Compound & Symmetry & System & Functional & Remark & Formation energy [eV per atom] & experiment \\
\hline
monoclinic W3GeSi5 & Cm & - & PET-OMAD-S (machine-learned potential) & - & -0.4 & - \\
CaWO4 & I41/amd & - & DFT-r2SCAN & - & -2.8 & CaWO4 (scheelite, I41/a): formation enthalpy -1645.2 kJ/mol (298.15 K) \\
rhombohedral Cd3Mg2S4Se & R3m & - & PET-OMat-S (machine-learned potential) & - & -0.9 & - \\
tetragonal Mn3NiAs & P4/mmm & - & DFT-PBEsol & not the ground state & 0.8 & - \\
monoclinic ZnCr2O2Se2 & Cm & spins ferromagnetic & DFT-PBEsol & - & -1.0 & - \\
tetragonal Ba2MnMoO6 & I4/mmm & - & DFT (LDA) & not the ground state; doubtful: it includes the strain energy of another functional's geometry & -2.8 & - \\
orthorhombic BaCdOS & Cmcm & - & r2SCAN+D3(BJ)-ATM & doubtful: it includes the strain energy of another functional's geometry & -1.9 & - \\
orthorhombic TiHfSi2 & Pmmm & - & TPSS & doubtful: it includes the strain energy of another functional's geometry & -0.5 & - \\
ZrTiNb2N4 & R3m & - & MS2 & doubtful: it includes the strain energy of another functional's geometry & -1.4 & - \\
tetragonal scandium thiophosphate (ScPS4) & I-4 & - & TPSS & - & -0.8 & - \\
trigonal WTa3Se4Te4 & P3m1 & - & DFT (LDA) & doubtful: it includes the strain energy of another functional's geometry & -0.4 & - \\
monoclinic Hg6S3Se2Te & Cm & - & PET-OMAD-S (machine-learned potential) & - & -0.2 & - \\